Calculated properties

We ran DFT (r2SCAN) on BaGa2GeTe5 (space group Ima2) and found that its ρ is 5.30 g/cm³, its energy above the lowest-energy combination of other phases is 25 meV atom⁻¹ and its E_coh per atom is 3.28 eV/atom.
We ran r²SCAN+rVV10 on MnHf3Te4 (space group P-3m1) (treated as non-magnetic) and found that its V/N is 26.9 A^3/atom.
We ran DFT (r2SCAN) on GaSnO3 (space group R-3) and found that its ρ is 7.23 g/cm³, its energy above the lowest-energy combination of other phases is 275 meV atom⁻¹ and its E_coh per atom is 4.53 eV/atom.
When K2Sn2Se3 (space group P213) is calculated with rev-vdW-DF2, the net spin moment is 0.00 Bohr magnetons per atom.
We ran DFT (r2SCAN) on VMnRu2 (space group Fm-3m) and found that its net spin moment is 1.01 Bohr magnetons per atom.
We ran r²SCAN+rVV10 on Ag3ZrNbS5 (space group P3m1) and found that its V/N is 19.6 A^3/atom.
When NaTiHg (space group Pbcm) is calculated with DFT (r2SCAN), the net spin moment is 0.00 Bohr magnetons per atom.
We ran DFT (r2SCAN) on the (11-20) facet of ZrMnBe2B2 (space group P-3m1) and found that its surface energy per unit area is 2.52 J/m^2.